Cd₃S₂Te₂Zn [Pmm2], Te(Cd)× (next to 4 S), 32-atom cell, from the pure elements by HSE06 (remark: doubtful: it includes the strain energy of another functional's geometry) -> E_form 3.64 eV
Ag₂AlGaS₂Te₂ [C2] by HSE06 -> theoretical density 5.062 g/cc, average distance from each atom to its closest neighbor 2.457 Å, cell parameter a 8.634 Å, cell parameter along the b axis 11.13 Å, lattice parameter c 5.926 Å, β angle of the conventional unit cell 133.3 °
Ti3Cu3O [Fd-3m], S substituting for O, 1 in 4 by r2SCAN+rVV10 -> substitutional energy 3.41 eV
AgLa₂Mg₄Pt [Amm2], (010) facet, 4.4 Å film by r²SCAN -> average distance from each atom to its closest neighbor 2.717 Å, geometric slab thickness excluding atomic radii 2.945 Å, shortest interatomic distance 2.608 Å
AuRbSe₃U [Cmcm] by r²SCAN -> magnetization M 0.33 μ_B/atom
Au₃Pt [I4/mmm], (100) facet, 10.3 Å film by HSE06 (remark: doubtful) -> mean density of states in a window of roughly ±0.2 eV centred on E_F 0.205 states/eV per atom
Sn₂Ti [Fddd] by r2SCAN+SOC -> mean density of states in a window of roughly ±0.4 eV centred on E_F 0.654 states/eV per atom
IrTaZn₂ [F4̄3m], (110) facet, 6.5 Å film by r2SCAN+SOC -> vacuum work function 4.61 eV